First-principles data

Ag₄S₃ (R3̄m)
functional: r²SCAN
density of electronic states g(E) within roughly 0.2 eV on either side of the Fermi level: 0.594 states/eV per atom

NiPtIr₂Si₄ (Amm2), under biaxial strain of -3.6% in the (010) plane
functional: r²SCAN+rVV10
density of electronic states g(E) within roughly 0.2 eV on either side of the Fermi level: 0.377 states/eV per atom

Ge₂Cd₂SeTe₃ (Pmmm)
functional: PBEsol
remark: doubtful
density of electronic states g(E) within roughly 0.2 eV on either side of the Fermi level: 0.196 states/eV per atom

SbCoS3 (P4mm)
functional: LDA
density of electronic states g(E) within roughly 0.2 eV on either side of the Fermi level: 0.779 states/eV per atom